DFT results

G₀W₀@HSE06 with spin-orbit coupling gives Tl2SnSe5 (thallium tin selenide) (I4/mcm) a signed inversion gap at the G0W0 level (negative when bands are inverted) of 1.17 eV and a G0W0 class margin of 1.17 eV. G₀W₀@HSE06 with spin-orbit coupling gives Ga2SnTe (gallium tin telluride) (I-42d) a signed inversion gap at the G0W0 level (negative when bands are inverted) of 0.64 eV and a G0W0 class margin of 0.64 eV. G₀W₀@HSE06 with spin-orbit coupling predicts that In2SnTe (I-42d) has a signed inversion gap at the G0W0 level (negative when bands are inverted) of 0.17 eV and a G0W0 class margin of 0.17 eV.